DFT results

Crystal  Space group  Functional  5d-projected local density of states at the Fermi level per eV per lanthanum atom  4f-projected local density of states at the Fermi level per eV per lanthanum atom  3d-projected local density of states at the Fermi level per eV per nickel atom  4d-projected local density of states at the Fermi level per eV per palladium atom
La6 Ni2 Pd1  Immm, No. 71  r²SCAN  0.76  0.076  0.19  0.12